ligand-exchange pathway from CuCl + Ga(CH3)3 to Cu(CH3) + Ga(CH3)2Cl in the gas phase; collision-limit rate theory on ωB97M-V//ωB97X-D3(BJ) (remark: not checked against measurements; no saddle was found, and the real rate may be far lower; the pair may be trapped as a complex); base-10 logarithm of an upper bound on the probability of reaction per collision (100 °C, high-pressure limit): -0.1; base-10 logarithm of an upper bound on the probability of reaction per collision (200 °C, high-pressure limit): -0.1; base-10 logarithm of an upper bound on the probability of reaction per collision (300 °C, high-pressure limit): -0.1; base-10 logarithm of an upper bound on the probability of reaction per collision (400 °C, high-pressure limit): -0.1
protolytic elimination of HF from AlF3 + CH3CH2OH to form Al(CH3CH2O)F2 in the gas phase; collision-limit rate theory on ωB97M-V//ωB97X-D3(BJ) (remark: this method missed its lab check on rates; no saddle was found, and the real rate may be far lower; the pair may be trapped as a complex); base-10 logarithm of an upper bound on the probability of reaction per collision (100 °C, high-pressure limit): -5.7; base-10 logarithm of an upper bound on the probability of reaction per collision (200 °C, high-pressure limit): -4.6; base-10 logarithm of an upper bound on the probability of reaction per collision (300 °C, high-pressure limit): -3.8; base-10 logarithm of an upper bound on the probability of reaction per collision (400 °C, high-pressure limit): -3.3